{"formula": "Co5 cluster on Co(0001)", "case": "no reaction with the surface", "xc": "RPBE", "remark": "the same calculation in r2SCAN+rVV10 missed its lab check", "energy of the heaped or upright form less the flat-lying form [eV]": 0.81}
{"formula": "amorphous InGaZnO4 cooled from the melt at 3 K/ps", "case": "O atom (bonded to 2 In and 1 Ga; 3.07 Å from the defect) at interstitial H (charge +1; as a hydroxyl; nearest metals In at 2.5 Å, In at 2.7 Å, In at 2.7 Å, Zn at 2.7 Å and Ga at 2.7 Å)", "xc": "DFT (r2SCAN)", "remark": "not checked against measurements; a learned potential made the glass; without the cell's charged background, about 0.2 eV higher per unit of positive charge; with the core hole its sign may differ", "initial-state chemical shift of the O 1s binding energy from its mean in the defect-free film [eV]": -0.09, "O 1s binding energy shift in the initial-state approximation, relative to the same atom without the defect [eV]": 0.32}
{"formula": "H-passivated Si(100)-(2×1), each dimer atom bonded to one H", "case": "reaction Si-H* + Si(nPr)Cl3 → Si-Si(nPr)Cl2* + HCl (ligand exchange on a hydrogen-ended surface), 1.18 nm² surface cell", "xc": "transition-state theory on HSE06-D3(BJ)//r2SCAN+rVV10", "remark": "not checked against measurements; another reaction may be faster", "log10(rate/s⁻¹) per free site from the gas at 1 Torr, 100 °C": -17.6, "log10(rate/s⁻¹) per free site from the gas at 1 Torr, 200 °C": -13.8, "log10(rate/s⁻¹) per free site from the gas at 1 Torr, 300 °C": -11.4, "log10(rate/s⁻¹) per free site from the gas at 1 Torr, 400 °C": -9.6, "log10[k(100 °C)/s⁻¹], starting from the adsorbed state": -11.4, "log10[k(200 °C)/s⁻¹], starting from the adsorbed state": -6.4}
{"formula": "the reaction Mo(NH)Cl* + H* → Mo(NH)* + HCl* on Mo/N-terminated β-Mo2N(001)", "xc": "optB88-vdW//rev-vdW-DF2", "remark": "this method puts whole depositions too far uphill; the program warned about an electronic state", "ΔE of reaction with adsorbates at infinite separation [eV]": 2.83}
{"formula": "cyclic C(C(CH2)2)CHCHC(CH3)CHCH adsorbed on Ru(10-15)", "xc": "rev-vdW-DF2", "Bader charge on the adsorbate (net) [e]": -0.82, "ΔΦ upon adsorption (1 adsorbate per 1.69 nm²) [eV]": -0.67, "highest harmonic vibrational frequency of the adsorbate [cm⁻¹]": 3089}
{"formula": "regular Si-Si bond near the SiO2/Si0.75Ge0.25(001) interface with Si0.75Ge0.25 strained to Si", "case": "1.6 Å into the Si0.75Ge0.25 from interface 1, total charge 0, reaction: Si-Si + H2 → Si-H + H-Si", "xc": "DFT (r2SCAN)", "remark": "one path at one site in one model; the reactants have a lower arrangement; not checked against measurements", "energy change from the isolated neutral site and gaseous H2 to the initial state [eV]": 0.81}
{"formula": "Ag(111) (clean surface)", "case": "ordered monolayer of the carboxylic acid C9H18O2 (R-COOH → RCOO* + ½ H2, R = octyl), 3.97 molecules/nm², 2 per cell", "xc": "optB88-vdW on rev-vdW-DF2 geometries", "remark": "this kind of calculation missed its lab check; such changes were mostly too negative; noisy by about 0.05 eV", "change in work function after coating (Δφ) [eV]": -0.20}
{"formula": "elementary step Si2H6_ad → 2 SiH3_ad on Mo(110) with a F precoverage of 10.7 × 10¹⁴ atoms/cm²", "case": "surface cell area 1.12 nm²", "xc": "harmonic transition-state theory on RPBE//rev-vdW-DF2", "remark": "the layer rearranges into a higher form than its reference, and a lower one may exist; an adsorbed state may be short-lived; the layer has a lower arrangement that the search missed; only an estimate, as no saddle converged; further bonds break past the saddle", "log₁₀(k_−1/s⁻¹), reverse step, per site with θ = 1 for each reacting adsorbate, T = 300 °C": -20.6}